{"formula": "Y2O3", "sg": "P63/mmc", "xc": "MACE-MPA-0 (machine-learned potential)", "enthalpy of formation [eV/atom]": -3.59, "lab value": "Y2O3 (Ia-3): formation enthalpy -1905.3 kJ/mol (298 K)"}